At the RPBE level, Cu at the (10-12)[1-210] symmetric tilt grain boundary in hcp Ru (one solute atom per 0.69 nm²) (remark: only its sign in r2SCAN was checked against measurements) shows a change in ideal work of separation per segregant atom, Rice-Wang thermodynamic model, segregant at its most favourable site on either fracture surface (negative if embrittling) of -0.82 eV.
At the TASK on r2SCAN geometries level, 3C-SiC (F-43m) with Sb on 1.56% of the C sites (7.6×10²⁰ cm⁻³) (periodic array of neutral dopants, at the undoped r2SCAN lattice, no spin-orbit coupling) (remark: not checked against measurements; the Fermi level is uncertain) shows an EF − EC of 0.379 eV.
According to rev-vdW-DF2, Al(hfac)(CH3) adsorbed on Cu(111) (hfac: hexafluoroacetylacetonate) (remark: this method missed its lab check) has a ΔE_form, energy zero set by solid Al and CH4, H2O, HF and H2 gases of 7.59 eV.
At the transition-state theory on r2SCAN+rVV10 level, the reaction O-H* + Hf(OtBu)4 → O-Hf(OtBu)3* + tBuOH (Hf(OtBu)4 = tetrakis(tert-butoxo)hafnium) at a full inhibitor layer of butylphosphonic acid (bound by BuPO3H2 + OH* → PC4H10O3* + H2O; 3.3 per nm²), less one molecule per cell, on amorphous HfO2 surface with an OH density of 6.7 nm⁻² (surface cell area 1.19 nm², p = 10 Pa) (remark: not checked against measurements; a surface atom is drawn up, over an unknown barrier; one patch of a glass that a learned potential made; the separated products may be too high; with estimated vibrations) shows an EA (Arrhenius) for volatile product desorption at 250 °C of 0.84 eV, a log10 of the pre-exponential factor for product desorption in s⁻¹ at 250 °C of 19.1 and a log10(k_des/s⁻¹) of the gaseous product at 250 °C of 11.0.